DFT results

a-HfO₂ (6.7 OH/nm²), C atom (bonded to H and 2 C; one of 4 alike) of intact adsorbed benzotriazole, surface coverage 0.84 nm⁻² by PBEsol ΔSCF on r²SCAN+rVV10 geometries (remark: not checked against measurements; one small patch, and a learned potential made the glass) -> core-level C 1s binding-energy shift (relative to C bonded to H and 2 C in gaseous benzotriazole, 1.38 and 1.40 Å from its heavy neighbours) -0.82 eV
Si(100)-p(2×2) (clean, buckled dimers), C atom (bonded to 3 H and Si; one of 3 alike) of intact adsorbed SiMe3F, surface coverage 0.85 nm⁻² by HSE06 ΔSCF on r²SCAN+rVV10 geometries (remark: not checked against measurements; at best metastable, as a reacted form is lower) -> core-level C 1s binding-energy shift (relative to C bonded to 3 H and Si in gaseous SiMe3F) -0.23 eV
uncovered (0001) face of ruthenium, C atom (bonded to 3 H and Ga, and to Ru of the surface; one of 3 alike) of intact adsorbed GaMe3, surface coverage 0.99 nm⁻² by RPBE ΔSCF on r²SCAN+rVV10 geometries (remark: not checked against measurements; at best metastable, as a reacted form is lower) -> core-level C 1s binding-energy shift (relative to C bonded to 3 H and Ga in gaseous GaMe3, after adding the adsorbate-free surface's work function) -1.24 eV
hydroxylated α-Al2O3(0001), with 15.3 bridging OH per nm², C atom (in C3H9HfO3; bonded to 3 H and O; one of 3 alike) of the adsorbed product of the step O-H* + Hf(OMe)4 → O-Hf(OMe)3* + MeOH, coverage 0.73 per nm² by PBEsol ΔSCF on r²SCAN+rVV10 geometries (remark: not checked against measurements; the product may have lower forms) -> core-level C 1s binding-energy shift (relative to C bonded to 3 H and O in gaseous Hf(OMe)4) -1.60 eV
α-cristobalite SiO₂(101) surface with 4.9 single silanol groups per nm², C atom (in C2H6InO3; bonded to 2 H, O and In) of the adsorbed product of the step O-InMe2* + O3 → O-InMe(CH2-OOOH)* (earlier: InMe3 binds at O-H and loses Me as CH4), surface coverage 0.61 nm⁻² by PBEsol ΔSCF on r²SCAN+rVV10 geometries (remark: not checked against measurements; the product may have lower forms) -> core-level C 1s binding-energy shift (relative to C bonded to 3 H and In in gaseous InMe3) 1.39 eV
bare W(110), C atom (in C2H5; bonded to 3 H and C, and to W of the surface; one of 2 alike) of reacted AlEt3 (split into C2H5Al (on W) and 2 × C2H5 (on W)), coverage 0.88 per nm² by PBEsol ΔSCF on r²SCAN+rVV10 geometries (remark: not checked against measurements; other products may be lower) -> core-level C 1s binding-energy shift (relative to C bonded to 3 H and C in gaseous AlEt3, after adding the adsorbate-free surface's work function) -0.14 eV
bare Ir(111), C atom (in CO; bonded to O, and to Ir of the surface; one of 2 alike) of reacted Mo(CO)6 (split into C4MoO4 (on Ir) and 2 × CO (on Ir)), coverage 0.98 per nm² by r²SCAN ΔSCF on r²SCAN+rVV10 geometries (remark: not checked against measurements; other products may be lower) -> core-level C 1s binding-energy shift (relative to C bonded to O and Mo in gaseous hexacarbonylmolybdenum, after adding the adsorbate-free surface's work function) -1.72 eV, initial-state part of the C 1s shift (relative to C bonded to O and Mo in gaseous hexacarbonylmolybdenum, after adding the adsorbate-free surface's work function) 0.63 eV, final-state (screening) part of the C 1s shift (relative to C bonded to O and Mo in gaseous hexacarbonylmolybdenum, after adding the adsorbate-free surface's work function) -2.35 eV
uncovered (110) face of molybdenum, C atom (bonded to 2 O and C, and to Mo of the surface) of intact adsorbed tBuCOOH, surface coverage 0.89 nm⁻² by r²SCAN ΔSCF on r²SCAN+rVV10 geometries (remark: not checked against measurements) -> core-level C 1s binding-energy shift (relative to C bonded to 2 O and C in gaseous tBuCOOH, after adding the adsorbate-free surface's work function) -3.52 eV, initial-state part of the C 1s shift (relative to C bonded to 2 O and C in gaseous tBuCOOH, after adding the adsorbate-free surface's work function) 0.20 eV, final-state (screening) part of the C 1s shift (relative to C bonded to 2 O and C in gaseous tBuCOOH, after adding the adsorbate-free surface's work function) -3.72 eV
bare Cu(111), C atom (in CH3Cl2Si; bonded to 3 H and Si) of reacted SiMeCl3 (split into CH3Cl2Si (on Cu) and Cl (on Cu)), coverage 1.14 per nm² by r²SCAN ΔSCF on r²SCAN+rVV10 geometries (remark: not checked against measurements; other products may be lower) -> core-level C 1s binding-energy shift (relative to C bonded to 3 H and Si in gaseous SiMeCl3, after adding the adsorbate-free surface's work function) -2.20 eV, initial-state part of the C 1s shift (relative to C bonded to 3 H and Si in gaseous SiMeCl3, after adding the adsorbate-free surface's work function) -0.14 eV, final-state (screening) part of the C 1s shift (relative to C bonded to 3 H and Si in gaseous SiMeCl3, after adding the adsorbate-free surface's work function) -2.06 eV
bare, unpassivated (100) TiN, C atom (bonded to 2 H, C and S) of intact adsorbed BuSH, surface coverage 0.86 nm⁻² by PBEsol ΔSCF on r²SCAN+rVV10 geometries (remark: not checked against measurements; the hole is probably overscreened in this small cell) -> core-level C 1s binding-energy shift (relative to C bonded to 2 H, C and S in gaseous BuSH, after adding the adsorbate-free surface's work function) -2.04 eV
4H-silicon carbide, Moᵢ, 4H polytype, charge 0, atom: C with 4 Si at 1.87 to 2.02 Å and 1 Mo at 2.31 Å, 2.3 Å from the defect by HSE06 ΔSCF on r²SCAN geometries (remark: such values missed their lab check) -> core-level C 1s binding-energy shift (relative to the same site in the perfect crystal) 0.37 eV, core-level C 1s binding-energy shift (relative to the mean over C's sites in the perfect crystal) 0.40 eV
bare, unpassivated (110) RuAl, C atom (in C2H6Al; bonded to 3 H and Al) of reacted AlMe2Cl (split into C2H6Al (on Ru) and Cl (on Al and Ru)), surface coverage 1.00 nm⁻² by r²SCAN ΔSCF on r²SCAN+rVV10 geometries (remark: not checked against measurements; other products may be lower) -> core-level C 1s binding-energy shift (relative to C bonded to 3 H and Al in gaseous AlMe2Cl, after adding the adsorbate-free surface's work function) -1.85 eV, initial-state part of the C 1s shift (relative to C bonded to 3 H and Al in gaseous AlMe2Cl, after adding the adsorbate-free surface's work function) 0.19 eV, final-state (screening) part of the C 1s shift (relative to C bonded to 3 H and Al in gaseous AlMe2Cl, after adding the adsorbate-free surface's work function) -2.04 eV
uncovered (111) face of rhodium, C atom (in C5H5Mg; bonded to H, 2 C and Mg; one of 5 alike) of reacted MgCp2 (split into C5H5Mg (on Rh) and C5H5 (on Rh)), surface coverage 1.01 nm⁻² by r²SCAN ΔSCF on r²SCAN+rVV10 geometries (remark: not checked against measurements; other products may be lower; a charge-transfer final state, so the main line may lie higher) -> core-level C 1s binding-energy shift (relative to C bonded to H, 2 C and Mg in gaseous MgCp2, after adding the adsorbate-free surface's work function) -0.68 eV, final-state (screening) part of the C 1s shift (relative to C bonded to H, 2 C and Mg in gaseous MgCp2, after adding the adsorbate-free surface's work function) -1.55 eV
clean NiSi(010) surface (indexed in Pnma with b as the shortest axis), C atom (bonded to 2 H, C and Ga, and to Ni of the surface) of intact adsorbed GaEt3, surface coverage 0.89 nm⁻² by r²SCAN ΔSCF on r²SCAN+rVV10 geometries (remark: not checked against measurements; the thin slab distorts; the surface is metastable, as it has a lower form; partly dissociated, with a bond stretched by over 18%; at best metastable, as a reacted form is lower) -> core-level C 1s binding-energy shift (relative to C bonded to 2 H, C and Ga in gaseous GaEt3, after adding the adsorbate-free surface's work function) -1.32 eV, initial-state part of the C 1s shift (relative to C bonded to 2 H, C and Ga in gaseous GaEt3, after adding the adsorbate-free surface's work function) 1.22 eV, final-state (screening) part of the C 1s shift (relative to C bonded to 2 H, C and Ga in gaseous GaEt3, after adding the adsorbate-free surface's work function) -2.54 eV
monoclinic ZrO2 in P21/c, C on O's site next to Cl on O's site, charge -1, on the O site with 4 Zr at 2.15 to 2.27 Å and the O site with 3 Zr at 2.05 to 2.16 Å, atom: C with 4 Zr at 2.14 to 2.19 Å and 2 O at 2.72 to 2.76 Å, part of the defect by PBEsol ΔSCF on r²SCAN geometries (remark: such values missed their lab check; less sure, as charge may have moved towards the hole) -> core-level C 1s binding-energy shift (relative to interstitial C at charge +4) -10.66 eV
clean Si-Co-Si trilayer-terminated CoSi₂(111), C atom (in C2H5Al; bonded to 2 H, C and Al) of reacted AlEt3 (split into C2H5Al (on Co and Si) and 2 × C2H5 (on Si)), surface coverage 0.91 nm⁻² by PBEsol ΔSCF on r²SCAN+rVV10 geometries (remark: not checked against measurements; other products may be lower) -> core-level C 1s binding-energy shift (relative to C bonded to 2 H, C and Al in gaseous AlEt3, after adding the adsorbate-free surface's work function) -0.92 eV
bare MgO(100), C atom (bonded to 3 H and C) of intact adsorbed acetic acid, coverage 0.71 per nm² by r²SCAN ΔSCF on r²SCAN+rVV10 geometries (remark: not checked against measurements; at best metastable, as a reacted form is lower) -> core-level C 1s binding-energy shift (relative to C bonded to 3 H and C in gaseous AcOH) -0.65 eV, initial-state part of the C 1s shift (relative to C bonded to 3 H and C in gaseous AcOH) 0.53 eV, final-state (screening) part of the C 1s shift (relative to C bonded to 3 H and C in gaseous AcOH) -1.18 eV
bare non-crystalline InGaZnO₄, C atom (bonded to 2 H, C and Ga; one of 2 alike) of intact adsorbed GaEt3, surface coverage 0.86 nm⁻² by r²SCAN ΔSCF on r²SCAN+rVV10 geometries (remark: not checked against measurements; one small patch, and a learned potential made the glass; partly dissociated, with a bond stretched by over 18%; at best metastable, as a reacted form is lower) -> core-level C 1s binding-energy shift (relative to C bonded to 2 H, C and Ga in gaseous GaEt3) 0.11 eV, initial-state part of the C 1s shift (relative to C bonded to 2 H, C and Ga in gaseous GaEt3) 1.12 eV, final-state (screening) part of the C 1s shift (relative to C bonded to 2 H, C and Ga in gaseous GaEt3) -1.01 eV
clean c-TaN(100) with a distorted structure, C atom (bonded to 3 H and Si; one of 3 alike) of intact adsorbed SiMe3Cl, surface coverage 0.65 nm⁻² by RPBE ΔSCF on r²SCAN+rVV10 geometries (remark: not checked against measurements; the thin slab distorts; the surface is metastable, as it has a lower form; the slab is probably too thin, so it may be 0.4 eV off; at best metastable, as a reacted form is lower; a charge-transfer final state, so the main line may lie higher) -> core-level C 1s binding-energy shift (relative to C bonded to 3 H and Si in gaseous SiMe3Cl, after adding the adsorbate-free surface's work function) -0.85 eV
diamond-cubic Ge in Fd-3m, C on Ge's site next to Sn on Ge's site, at the measured lattice, charge 0, atom: C with 3 Ge at 2.08 Å and 1 Sn at 2.27 Å, part of the defect by HSE06 ΔSCF on r²SCAN geometries (remark: such values missed their lab check; one k-point can split like atoms by about 0.3 eV) -> core-level C 1s binding-energy shift (relative to C on Ge's site at charge 0) -0.19 eV
uncovered (0001) face of cobalt, C atom (in C3H7ClSi; bonded to 2 H, C and Si) of reacted Si(nPr)Cl3 (split into C3H7ClSi (on Co) and 2 × Cl (on Co)), surface coverage 1.19 nm⁻² by r²SCAN ΔSCF on r²SCAN+rVV10 geometries (remark: not checked against measurements; other products may be lower) -> core-level C 1s binding-energy shift (relative to C bonded to 2 H, C and Si in gaseous Si(nPr)Cl3, after adding the adsorbate-free surface's work function) -1.73 eV, initial-state part of the C 1s shift (relative to C bonded to 2 H, C and Si in gaseous Si(nPr)Cl3, after adding the adsorbate-free surface's work function) 0.29 eV, final-state (screening) part of the C 1s shift (relative to C bonded to 2 H, C and Si in gaseous Si(nPr)Cl3, after adding the adsorbate-free surface's work function) -2.02 eV
carbon (C) in Fd-3m, Cᵢ–Cᵢ complex, charge 0, atom: C with 3 C at 1.29 to 1.40 Å, part of the defect by PBEsol ΔSCF on r²SCAN geometries (remark: such values missed their lab check) -> core-level C 1s binding-energy shift (relative to the perfect crystal) -2.36 eV
bare, unpassivated (001) surface of the C54 polymorph of TiSi₂, C atom (bonded to H, O and 2 C) of intact adsorbed AlMe2(OiPr), surface coverage 0.64 nm⁻² by PBEsol ΔSCF on r²SCAN+rVV10 geometries (remark: not checked against measurements; the thin slab distorts; the surface is metastable, as it has a lower form; a bond of the surface opens) -> core-level C 1s binding-energy shift (relative to C bonded to H, O and 2 C in gaseous AlMe2(OiPr), after adding the adsorbate-free surface's work function) -1.19 eV
β-Si3N4(0001) with 6.0 NH2 and 6.0 NH per nm², C atom (in C4H10Ga; bonded to 2 H, C and Ga; one of 2 alike) of the adsorbed product of the step N-H* + GaEt3 → N-GaEt2* + C2H6, coverage 0.67 per nm² by PBEsol ΔSCF on r²SCAN+rVV10 geometries (remark: not checked against measurements; the product may have lower forms) -> core-level C 1s binding-energy shift (relative to C bonded to 2 H, C and Ga in gaseous GaEt3) -2.23 eV
zincblende SiGe, C_Si, an ordered alloy, charge 0, atom: C with 4 Ge at 2.10 Å, part of the defect by r²SCAN ΔSCF (remark: such values missed their lab check; metastable, as the same atoms form a lower defect; one k-point can split like atoms by about 0.3 eV) -> core-level C 1s binding-energy shift (relative to interstitial C at charge 0) 2.38 eV, initial-state part of the C 1s shift (relative to interstitial C at charge 0) 2.64 eV, final-state (screening) part of the C 1s shift (relative to interstitial C at charge 0) -0.26 eV